Calculated properties

Bi2GeO5 in Cmc2_1, Bi-on-Ge antisite / HSE06 hybrid DFT / donor level (0/+1) above E_v 1.02 eV / donor level (0/+1) below E_c 2.78 eV / acceptor level (-1/0) above E_v 1.17 eV / acceptor level (-1/0) below E_c 2.62 eV
tetraindium triselenide (In4Se3) in Pnnm, Sb substituting for Se, 4g site at (0.35, 0.1, 0) / r²SCAN+rVV10 with HSE06 band edges / acceptor level (-1/0) above E_v 0.01 eV / acceptor level (-1/0) below E_c 0.59 eV
lime (calcium oxide), interstitial Ca / r²SCAN with HSE06 band edges (remark: further charges may be stable) / double donor level (+1/+2) above E_v 5.15 eV / double donor level (+1/+2) below E_c 0.16 eV / donor level (0/+1) above E_v 5.27 eV / donor level (0/+1) below E_c 0.04 eV
Sr2Bi2O2Se3 in C2/m, Sr vacancy / r²SCAN with HSE06 band edges (remark: further charges may be stable) / transition level (-2/0) above E_v 0.07 eV / transition level (-2/0) below E_c 1.62 eV